Simulation summary

Calculations on OsPdSb₆ (space group C2/m) with r2SCANh yield a magnetic moment per atom of 0.0 μB per atom.
With DFT (r2SCAN), we obtain for Co₄RuAl (space group C2/m) a magnetic moment per atom of 1.4 μB per atom.
Calculations on RbIn₃O₅ (space group Pnma) with hybrid DFT (HSE06) yield a magnetic moment per atom of 0.0 μB per atom.
Calculations on KSr₇Mg₁₆O₂₄ (space group Cm) with PBE0 (remark: the magnetic order is undecided) yield a magnetic moment per atom of 0.0 μB per atom.
Calculations on Ca₈TaMo₁₅O₃₂ (space group C2) with r2SCAN+U yield a magnetic moment per atom of 0.0 μB per atom.
With HSE06+D3, we obtain for CdGa4Sb4Se (space group Imm2) a magnetic moment per atom of 0.0 μB per atom.
Calculations on Ta₁₁Ir₄ (space group P4₂/mnm) with DFT (PBEsol) yield a magnetic moment per atom of 0.0 μB per atom.
Calculations on Ag₂ZnSnTe₂S₂ (space group Fmm2) with r2SCAN+rVV10 yield a magnetic moment per atom of 0.0 μB per atom.
With DFT (PBEsol), we obtain for Hf₂Zr₈ZnSb₅ (space group I422) a magnetic moment per atom of 0.0 μB per atom.
Calculations on Sb₃Se₄ (space group C2/m) with r2SCAN+rVV10 yield a magnetic moment per atom of 0.0 μB per atom.
Calculations on Na2SiO3 (space group Cmc21) with hybrid DFT (HSE06) yield a magnetic moment per atom of 0.0 μB per atom.
Calculations on Ba₃Nb₄O₁₂ (space group Im3̄m) with r2SCAN+rVV10 yield a magnetic moment per atom of 0.0 μB per atom.
Calculations on CoGa₂Al₆ (space group P6̄2m) with DFT (r2SCAN) yield a magnetic moment per atom of 0.0 μB per atom.
Calculations on ZnHfO3 (space group R-3) with DFT (r2SCAN) yield a magnetic moment per atom of 0.0 μB per atom.
With DFT (r2SCAN), we obtain for GaZr₆N₄ (space group P6₃/mmc) a magnetic moment per atom of 0.0 μB per atom.
Calculations on Sr2PdGa (space group R3m) with optB86b-vdW yield a magnetic moment per atom of 0.0 μB per atom.